HSE06 gives a (101)-oriented surface of β-Ag2CdI4 (I-42m, no. 121) (5.7 Å thin film) an ionization energy of 6.8 eV.
B3LYP predicts that HfGeO4 (I41/amd) has a computed widest gap near the Fermi level of 6.399 eV and a computed gap between filled and empty levels of 6.399 eV.